Calculated properties

Crystal  Case  Theory  Remark  Initial-state oxygen 1s core-electron binding energy minus its mean value in the film without defects [eV]  Defect-induced initial-state shift in the O 1s binding energy of the same atom [eV]
reduced-density amorphous InGaZnO4 (ρ = 4.75 g cm⁻³)  O atom (bonded to 2 In and 1 Ga; 3.68 Å from the defect) at an O vacancy (charge +2; the missing O was bonded to 1 In and 2 Ga; nearest metals In at 2.0 Å, Ga at 2.7 Å, Ga at 3.0 Å, Ga at 3.2 Å and Ga at 3.7 Å)  r²SCAN  not checked against measurements; a learned potential made the glass; includes a lasting rearrangement of the glass; without the cell's charged background, about 0.2 eV higher per unit of positive charge; with the core hole its sign may differ  -0.09  -0.30
a-InGaZnO (In:Ga:Zn = 10:1:1)  O atom (bonded to 3 In; 2.63 Å from the defect) at interstitial H (charge -1; as H on metal; nearest metals In at 1.8 Å, In at 2.1 Å, In at 2.8 Å, In at 2.8 Å and In at 2.8 Å)  r²SCAN  not checked against measurements; a learned potential made the glass; usually not the lowest form at this charge; without the cell's charged background, about 0.2 eV higher per unit of positive charge; with the core hole its sign may differ  -0.79  -0.07
amorphous In-Ga mixed oxide with a molar In-to-Ga ratio of 3:1  O atom (neighbours In at 2.04 Å (which has 6 O), In at 2.06 Å (5 O), In at 2.07 Å (3 O); 3.63 Å from the defect) at an O vacancy (charge 0; the missing O was bonded to 4 In; nearest metals In at 1.8 Å, In at 2.2 Å, In at 2.3 Å, In at 2.4 Å and Ga at 3.6 Å)  r²SCAN  not checked against measurements; a learned potential made the glass; with the core hole its sign may differ  -0.43  -0.50
amorphous Ga-Zn mixed oxide with a molar Ga-to-Zn ratio of 5:1  O atom (bonded to 3 Ga; 3.08 Å from the defect) at an O vacancy holding one H (charge +1; as H on metal; the missing O was bonded to 3 Ga; nearest metals Ga at 1.8 Å, Ga at 2.2 Å, Ga at 2.4 Å, Ga at 3.3 Å and Ga at 3.5 Å)  r²SCAN  not checked against measurements; a learned potential made the glass; without the cell's charged background, about 0.2 eV higher per unit of positive charge; with the core hole its sign may differ  0.58  0.00
amorphous In-Ga-Zn oxide (In:Ga:Zn = 5:1:6)  O atom (bonded to 1 In and 3 Zn; 3.83 Å from the defect) at interstitial H (charge +1; as a hydroxyl; nearest metals Zn at 2.6 Å, In at 2.7 Å, In at 2.7 Å, In at 2.9 Å and Zn at 2.9 Å)  r²SCAN  not checked against measurements; a learned potential made the glass; without the cell's charged background, about 0.2 eV higher per unit of positive charge; with the core hole its sign may differ  0.04  0.06
amorphous In-Zn mixed oxide with a molar In-to-Zn ratio of 1:2  O atom (bonded to 1 In and 3 Zn; 3.03 Å from the defect) at an O vacancy (charge +2; the missing O was bonded to 1 In and 3 Zn; nearest metals Zn at 2.0 Å, Zn at 2.2 Å, In at 2.4 Å, Zn at 2.7 Å and Zn at 3.3 Å)  r²SCAN  not checked against measurements; a learned potential made the glass; includes a lasting rearrangement of the glass; without the cell's charged background, about 0.2 eV higher per unit of positive charge; with the core hole its sign may differ  0.05  0.00
amorphous In-Zn mixed oxide with a molar In-to-Zn ratio of 1:5  O atom (bonded to 2 In and 2 Zn; 3.76 Å from the defect) at interstitial H (charge +1; as a hydroxyl; nearest metals Zn at 2.3 Å, Zn at 2.4 Å, Zn at 2.4 Å, Zn at 2.5 Å and Zn at 2.9 Å)  r²SCAN  not checked against measurements; a learned potential made the glass; includes a lasting rearrangement of the glass; without the cell's charged background, about 0.2 eV higher per unit of positive charge; with the core hole its sign may differ  -0.31  -0.28
amorphous In-Ga-Zn oxide (In:Ga:Zn = 1:3:2)  O atom (bonded to 1 Ga and 2 Zn; 3.61 Å from the defect) at interstitial H (charge +1; as a hydroxyl; nearest metals Zn at 2.4 Å, Zn at 2.5 Å, Ga at 2.6 Å, Zn at 2.7 Å and In at 2.7 Å)  r²SCAN  not checked against measurements; a learned potential made the glass; without the cell's charged background, about 0.2 eV higher per unit of positive charge; with the core hole its sign may differ  -0.02  0.24
amorphous In-Ga-Zn oxide (In:Ga:Zn = 2:2:1)  O atom (bonded to 2 In and 1 Ga; 3.59 Å from the defect) at interstitial H (charge +1; as a hydroxyl; nearest metals Ga at 2.3 Å, Ga at 2.3 Å, Zn at 2.4 Å, Zn at 2.5 Å and In at 2.6 Å)  r²SCAN  not checked against measurements; a learned potential made the glass; includes a lasting rearrangement of the glass; without the cell's charged background, about 0.2 eV higher per unit of positive charge; with the core hole its sign may differ  -0.25  -0.09
Ga2O3 (amorphous)  O atom (bonded to 3 Ga; 2.75 Å from the defect) at an O vacancy (charge 0; the missing O was bonded to 4 Ga; nearest metals Ga at 1.5 Å, Ga at 1.8 Å, Ga at 2.3 Å, Ga at 2.3 Å and Ga at 3.4 Å)  r²SCAN  not checked against measurements; a learned potential made the glass; with the core hole its sign may differ  0.04  0.11
amorphous In-Ga-Zn oxide (In:Ga:Zn = 2:1:2)  O atom (bonded to 3 In and 1 Zn; 2.98 Å from the defect) at interstitial H (charge +1; as a hydroxyl; nearest metals Zn at 2.4 Å, Zn at 2.5 Å, In at 2.8 Å, Ga at 3.0 Å and In at 3.1 Å)  r²SCAN  not checked against measurements; a learned potential made the glass; without the cell's charged background, about 0.2 eV higher per unit of positive charge; with the core hole its sign may differ  -0.07  0.09
a-InGaZnO (In:Ga:Zn = 3:1:1)  O atom (bonded to 4 In and 1 Ga; to 3 In and 1 Ga without the defect; 3.34 Å from the defect) at interstitial H (charge -1; as a hydroxyl; nearest metals Ga at 2.5 Å, In at 2.7 Å, In at 3.0 Å, In at 3.0 Å and In at 3.3 Å)  r²SCAN  not checked against measurements; a learned potential made the glass; it may ionize in a larger cell; metals trap two of the electrons, and in HSE06 such forms are almost never as stable as charge +1; includes a lasting rearrangement of the glass; without the cell's charged background, about 0.2 eV higher per unit of positive charge; with the core hole its sign may differ  -0.14  -0.13
amorphous Ga-Zn mixed oxide with a molar Ga-to-Zn ratio of 1:1  O atom (bonded to 2 Ga and 1 Zn; 3.09 Å from the defect) at an O vacancy (charge 0; the missing O was bonded to 1 Ga and 3 Zn; nearest metals Zn at 1.5 Å, Ga at 1.7 Å, Zn at 1.8 Å, Zn at 2.5 Å and Ga at 3.3 Å)  r²SCAN  not checked against measurements; a learned potential made the glass; with the core hole its sign may differ  -0.45  -0.28
amorphous In-Zn mixed oxide with a molar In-to-Zn ratio of 1:1  O atom (bonded to 4 In; 3.18 Å from the defect) at interstitial H (charge +1; as a hydroxyl; nearest metals In at 2.6 Å, Zn at 2.6 Å, In at 2.7 Å, In at 2.9 Å and In at 3.0 Å)  r²SCAN  not checked against measurements; a learned potential made the glass; includes a lasting rearrangement of the glass; without the cell's charged background, about 0.2 eV higher per unit of positive charge; with the core hole its sign may differ  0.11  0.14
a-InGaZnO (In:Ga:Zn = 1:4:1)  O atom (bonded to 3 Ga; to 1 In and 3 Ga without the defect; 3.28 Å from the defect) at an O vacancy (charge +2; the missing O was bonded to 1 In and 2 Ga; nearest metals Ga at 2.4 Å, In at 2.5 Å, Ga at 2.9 Å, Ga at 2.9 Å and Ga at 3.3 Å)  r²SCAN  not checked against measurements; a learned potential made the glass; without the cell's charged background, about 0.2 eV higher per unit of positive charge; with the core hole its sign may differ  0.43  0.29
a-InGaZnO (In:Ga:Zn = 1:1:2)  O atom (bonded to 1 In, 1 Ga and 1 Zn; 3.91 Å from the defect) at interstitial H (charge -1; as a hydroxyl; nearest metals Zn at 2.4 Å, Zn at 2.5 Å, Zn at 2.6 Å, In at 2.8 Å and Zn at 3.1 Å)  r²SCAN  not checked against measurements; a learned potential made the glass; it may ionize in a larger cell; metals trap two of the electrons, and in HSE06 such forms are almost never as stable as charge +1; without the cell's charged background, about 0.2 eV higher per unit of positive charge; with the core hole its sign may differ  -0.32  0.02
a-InGaZnO (In:Ga:Zn = 1:1:4)  O atom (bonded to 4 Zn; 2.74 Å from the defect) at an O vacancy holding one H (charge -1; as H on metal; the missing O was bonded to 4 Zn; nearest metals Zn at 1.1 Å, Zn at 1.6 Å, Zn at 2.2 Å, Zn at 3.2 Å and Zn at 3.3 Å)  r²SCAN  not checked against measurements; a learned potential made the glass; metals trap two of the electrons, and in HSE06 such forms are almost never as stable as charge +1; includes a lasting rearrangement of the glass; without the cell's charged background, about 0.2 eV higher per unit of positive charge; with the core hole its sign may differ  -0.17  0.04
amorphous In-Ga mixed oxide with a molar In-to-Ga ratio of 1:1  O atom (bonded to 1 In and 2 Ga; 2.73 Å from the defect) at an O vacancy holding two H (charge +2; as one H on metal and a hydroxyl; the missing O was bonded to 1 In and 2 Ga; nearest metals Ga at 1.8 Å, Ga at 1.9 Å, In at 2.4 Å, Ga at 3.4 Å and In at 3.8 Å)  r²SCAN  not checked against measurements; a learned potential made the glass; without the cell's charged background, about 0.2 eV higher per unit of positive charge; with the core hole its sign may differ  0.33  0.38
a-InGaZnO (In:Ga:Zn = 2:1:1)  O atom (bonded to 2 In and 1 Zn; 2.73 Å from the defect) at an O vacancy (charge +2; the missing O was bonded to 3 In and 1 Zn; nearest metals In at 2.2 Å, In at 2.2 Å, In at 2.4 Å, Zn at 2.9 Å and In at 3.6 Å)  r²SCAN  not checked against measurements; a learned potential made the glass; includes a lasting rearrangement of the glass; without the cell's charged background, about 0.2 eV higher per unit of positive charge; with the core hole its sign may differ  -0.74  -0.02
a-InGaZnO (In:Ga:Zn = 5:1:3)  O atom (bonded to 3 In; 3.06 Å from the defect) at interstitial H (charge +1; as a hydroxyl; nearest metals In at 2.5 Å, In at 2.5 Å, In at 3.0 Å, In at 3.0 Å and In at 3.0 Å)  r²SCAN  not checked against measurements; a learned potential made the glass; without the cell's charged background, about 0.2 eV higher per unit of positive charge; with the core hole its sign may differ  -0.41  -0.03
amorphous In-Zn mixed oxide with a molar In-to-Zn ratio of 2:1  O atom (bonded to 3 In and 1 Zn; 3.82 Å from the defect) at an O vacancy holding two H (charge 0; as two H on metals; the missing O was bonded to 2 In and 2 Zn; nearest metals In at 2.1 Å, Zn at 2.2 Å, Zn at 2.3 Å, In at 2.3 Å and Zn at 3.3 Å)  r²SCAN  not checked against measurements; a learned potential made the glass; with the core hole its sign may differ  0.11  0.01
amorphous In-Ga-Zn oxide (In:Ga:Zn = 4:1:1)  O atom (bonded to 3 In and 1 Ga; 2.90 Å from the defect) at interstitial H (charge -1; as H on metal; nearest metals In at 1.9 Å, In at 2.2 Å, In at 2.5 Å, In at 2.6 Å and Zn at 3.2 Å)  r²SCAN  not checked against measurements; a learned potential made the glass; usually not the lowest form at this charge; includes a lasting rearrangement of the glass; without the cell's charged background, about 0.2 eV higher per unit of positive charge; with the core hole its sign may differ  0.14  0.00
amorphous Ga-Zn mixed oxide with a molar Ga-to-Zn ratio of 2:1  O atom (bonded to 3 Ga; 3.14 Å from the defect) at interstitial H (charge +1; as a hydroxyl; nearest metals Ga at 2.2 Å, Ga at 2.3 Å, Ga at 2.6 Å, Ga at 2.8 Å and Ga at 3.4 Å)  r²SCAN  not checked against measurements; a learned potential made the glass; without the cell's charged background, about 0.2 eV higher per unit of positive charge; with the core hole its sign may differ  0.24  -0.04
amorphous Ga-Zn mixed oxide with a molar Ga-to-Zn ratio of 1:2  O atom (bonded to 4 Zn; 2.77 Å from the defect) at an O vacancy holding two H (charge 0; as two H on metals; the missing O was bonded to 2 Ga and 1 Zn; nearest metals Ga at 1.8 Å, Zn at 2.0 Å, Zn at 2.5 Å, Zn at 2.6 Å and Zn at 3.5 Å)  r²SCAN  not checked against measurements; a learned potential made the glass; includes a lasting rearrangement of the glass; with the core hole its sign may differ  -0.03  -0.12
amorphous In-Ga-Zn oxide (In:Ga:Zn = 3:1:2)  O atom (bonded to 3 In and 1 Zn; 2.99 Å from the defect) at an O vacancy holding one H (charge -1; as H on metal; the missing O was bonded to 2 In and 1 Ga; nearest metals In at 2.0 Å, In at 2.3 Å, Ga at 2.4 Å, Ga at 3.0 Å and Zn at 3.5 Å)  r²SCAN  not checked against measurements; a learned potential made the glass; metals trap two of the electrons, and in HSE06 such forms are almost never as stable as charge +1; without the cell's charged background, about 0.2 eV higher per unit of positive charge; with the core hole its sign may differ  0.00  -0.09
a-InGaZnO (In:Ga:Zn = 1:2:1)  O atom (neighbours Zn at 1.98 Å (which has 4 O), Zn at 2.00 Å (4 O), In at 2.17 Å (6 O), In at 2.22 Å (5 O); 2.65 Å from the defect) at interstitial H (charge -1; as H on metal; nearest metals In at 1.8 Å, Ga at 2.2 Å, Ga at 2.7 Å, Zn at 3.1 Å and In at 3.1 Å)  r²SCAN  not checked against measurements; a learned potential made the glass; usually not the lowest form at this charge; without the cell's charged background, about 0.2 eV higher per unit of positive charge; with the core hole its sign may differ  -0.30  -0.62
a-InGaZnO (In:Ga:Zn = 4:2:3)  O atom (bonded to 3 In; 3.98 Å from the defect) at an O vacancy (charge +2; the missing O was bonded to 1 In, 1 Ga and 2 Zn; nearest metals Zn at 2.3 Å, Zn at 2.3 Å, Ga at 2.9 Å, Ga at 3.2 Å and In at 3.7 Å)  r²SCAN  not checked against measurements; a learned potential made the glass; includes a lasting rearrangement of the glass; without the cell's charged background, about 0.2 eV higher per unit of positive charge; with the core hole its sign may differ  0.03  0.28